Compound & Symmetry & Case & observed & Functional & Remark & Surface energy [J/m2] \\
\hline
wilkmanite (Ni3Se4) & C2/m & (001) surface, 10.5 Å film & - & SevenNet-l3i5 (machine-learned potential) & - & 0.66 \\
InGaAlAs₃ & Imm2, No. 44 & (100) face, 6.2 Å film & - & PBEsol & - & 0.71 \\
In₄GaP₅ & Imm2, No. 44 & (100) face, 4.1 Å film & - & PBE & doubtful: it includes the strain energy of another functional's geometry & 0.51 \\
ω-Ti & - & (101̄0) face, 9.0 Å film & Ti (phase not stated): mean surface energy = 1.7 J/m² (high temperature, printed temperature unit doubtful) & PET-OMat-S (machine-learned potential) & - & 1.96 \\
NaMoO2 & R-3m & (11-20) surface, 5.6 Å film & - & PBEsol & - & 0.99 \\
monoclinic MgWO₄ & - & (001) face, 7.5 Å film & - & PBEsol & doubtful: it includes the strain energy of another functional's geometry & 1.40 \\
α-cristobalite SiO₂ & P4₁2₁2, No. 92 & (001) face, 8.8 Å film & SiO2 (amorphous): mean surface energy = 0.26 J/m² (siloxane (Si-O-Si) surface) & PW91 & doubtful: it includes the strain energy of another functional's geometry & 1.89 \\
HfSnO₄ & Cmmm, No. 65 & (100) face, 6.8 Å film & - & PBE & - & 0.75 \\
AlB2-type NbB2 & P6/mmm & (11-20) surface, 9.3 Å film & - & SevenNet-l3i5 (machine-learned potential) & - & 1.97 \\
SrCaCd₄Sb₄ & C2/m, No. 12 & (010) face, 9.4 Å film & - & r²SCAN & doubtful: it includes the strain energy of another functional's geometry & 0.53 \\
cubic SnTe & - & (001) face, 19.2 Å film & - & LDA & - & 0.30 \\
PtAu & R-3m & (10-10) surface, 5.7 Å film & - & PET-OMat-S (machine-learned potential) & - & 1.26 \\
Sr₂TiSnO₆ & I4/m, No. 87 & (100) face, 11.2 Å film & - & LDA & doubtful: it includes the strain energy of another functional's geometry & 1.31 \\
Si4C3Ge & Cm & (010) surface, 4.8 Å film & - & PET-OMAD-S (machine-learned potential) & - & 1.50 \\
Ga5As4Sb & R3m & (11-20) surface, 6.2 Å film & - & PET-MAD-S 1.6+D3(BJ) (machine-learned potential) & - & 0.80 \\
In2GaSb3 & Imm2 & (010) surface, 20.3 Å film & - & LDA & doubtful: it includes the strain energy of another functional's geometry & 0.55 \\